{"formula": "MnFe₂", "sg": "C2/m, No. 12", "xc": "vdW-DF-cx", "remark": "doubtful", "net magnetic moment μ [μ_B/atom]": 0.00}
{"formula": "CrFe₂", "sg": "Fmmm, No. 69", "case": "+1% biaxial strain in the (001) plane", "xc": "r2SCAN meta-GGA", "net magnetic moment μ [μ_B/atom]": 0.00}
{"formula": "Sr₂NiTeO₆", "sg": "P4/mcc, No. 124", "xc": "HSE06 hybrid DFT", "remark": "not the ground state", "net magnetic moment μ [μ_B/atom]": 0.20}
{"formula": "Ba₂HfCrO₆", "sg": "P4/mmm, No. 123", "xc": "DFT (PBE)", "net magnetic moment μ [μ_B/atom]": 0.20}
{"formula": "GdLaO₃", "sg": "P3m1, No. 156", "xc": "HSE06 hybrid DFT", "net magnetic moment μ [μ_B/atom]": 1.40}
{"formula": "Fe3PdPtNi", "sg": "P4mm", "xc": "DFT (PBE)", "remark": "not the ground state", "net magnetic moment μ [μ_B/atom]": 1.68}
{"formula": "TiBr₃", "case": "sheet", "xc": "DFT (PBE)", "net magnetic moment μ [μ_B/atom]": 0.25}
{"formula": "Sr2OsGaO6", "sg": "Fm-3m", "xc": "HSEsol", "remark": "not the ground state", "net magnetic moment μ [μ_B/atom]": 0.30}